Simulation summary

PET-MAD-S 1.6 (machine-learned potential) run on Mg2LaPtGa (I4mm, #107) finished: mean atomic volume = 22.1 Å3/atom
HSE06 run on ordered HgTe0.25Se0.75 (P-43m, #215) finished: mean atomic volume = 31.0 Å3/atom
PBEsol run on Ga2NP (Pmm2, #25) finished: mean atomic volume = 15.3 Å3/atom
HSE06 run on BaZn (Pm-3m, #221) finished: mean atomic volume = 35.0 Å3/atom
optPBE-vdW run on Mg3ZnSe4 (Amm2), +2% biaxial strain in the (010) plane finished: mean atomic volume = 27.9 Å3/atom
PBEsol run on Al3NbO7 (Cmcm, #63) finished: mean atomic volume = 12.4 Å3/atom
r2SCAN run on HfPd2O6 (P-31m, #162) finished: mean atomic volume = 11.2 Å3/atom
LDA run on ordered Mg0.5Cd0.5At2 (I4_1/a, #88) finished: mean atomic volume = 41.3 Å3/atom